compound  space group  case  theory  remark  substitution energy E_sub [eV]
LiPt6Cd  P4/mmm  Ag dopant on a Cd site, substitution level 1/4  GGA-PBEsol  -  0.8
rock-salt HfN  Fm-3m  S substituting for N, 1 in 16  r²SCAN  doubtful: it includes the strain energy of another functional's geometry  3.2
Hf2TiCN2  P3m1  B dopant on a C site, substitution level 1/4  GGA-PBEsol  -  0.9
HfTi3O8  C222  N dopant on an O site (site 1 of 3), substitution level 1/24  GGA-PBEsol  -  5.1
SnGe7Se8  Cm  Bi dopant on a Se site (site 6 of 6), substitution level 1/16  r²SCAN  doubtful: it includes the strain energy of another functional's geometry  1.9
ZnSiN2  P3m1  Sb dopant on a Si site, +1.2% biaxial strain in the (0001) plane (indexed on the ordered cell), 1 in 9  GGA-PBE  -  3.8
Ga4Al4As3Sb5  P1  Zn dopant on a Ga site (site 1 of 4), substitution level 1/8  GGA-PBE  -  0.3
Mo  Im-3m  W substituting for Mo, 1 in 32  LAK  doubtful: it includes the strain energy of another functional's geometry  0.0
Ti4CN  Cmmm  Mo substituting for Ti (next to 2 C and 1 N), 1 in 16  PET-OMAD-S (machine-learned potential)  -  0.6
SnMoSe4  P-6m2  Sb substituting for Sn, 1 in 4  LDA  doubtful: it includes the strain energy of another functional's geometry  0.3
InGaTe2  P-6m2  Cd dopant on an In site, substitution level 1/8  LDA  doubtful: it includes the strain energy of another functional's geometry  0.3
YCo2Ge2  I4/mmm  Ni dopant on a Co site, substitution level 1/10  GGA-PBEsol  -  0.0
HfZrSi2O8  I-4m2  B dopant on a Si site (site 2 of 2), substitution level 1/8  GGA-PBE  -  3.7
WZrS2Te2  P-6m2  As dopant on a Te site, substitution level 1/8  rVV10  -  0.6
Li7Sn2  Cmmm  In substituting for Sn (next to 14 Li), 1 in 8  MACE-MPA-0 (machine-learned potential)  -  0.8
CrSiTe3  R-3  Ga dopant on a Si site, substitution level 1/6  PBE+D3(BJ)  -  0.0
CdZn2S3  P3m1  Sb dopant on a Cd site, substitution level 1/4  rSCAN  doubtful: it includes the strain energy of another functional's geometry  3.2
In3GaTe2Se2  P3m1  P dopant on a Se site (next to 3 Ga), substitution level 1/8  SevenNet-0+D3(BJ) (machine-learned potential)  -  1.0
WTaSe2Te2  P3m1  Cl dopant on a Se site (next to 3 W), substitution level 1/8  PET-OMat-S (machine-learned potential)  doubtful: it includes the strain energy of another functional's geometry  0.5
beta-Y2Si2O7  -  Sb dopant on a Si site, substitution level 1/6  r²SCAN  doubtful: it includes the strain energy of another functional's geometry  6.7
WAsBr  -  P dopant on an As site in a sheet, in-plane biaxial strain ε = +2%, substitution fraction 1/12  LDA  doubtful: it includes the strain energy of another functional's geometry  -0.2
GaAlAsSb  R3m  Si substituting for As, under +0.8% of biaxial strain in the (0001) plane (on the ordered crystal's own axes), 1 in 7  GGA-PBE  doubtful  1.2
half-Heusler TiPtSn  -  Ta dopant on a Ti site, substitution level 1/8  AM05  doubtful: it includes the strain energy of another functional's geometry  1.6
Ru2Al3  I4/mmm  Zn substituting for Al (next to 9 Al and 5 Ru), 1 in 15  LDA  doubtful: it includes the strain energy of another functional's geometry  1.2